DFT results

When a (100) film of Mn5Ge (about 7 Å thick, with Cu for the outermost Mn) is calculated with PBEsol (remark: doubtful), the mean distance to the nearest neighbour is 2.423 Å, the height between the outermost atoms is 5.790 Å and the distance from a replaced site to the nearest atom of the rest of the film is 2.428 Å.

When LuBiO4(001) [P2/c, #13] (8.1 Å film) is calculated with r2SCAN, the calculated smallest direct gap is 1.417 eV.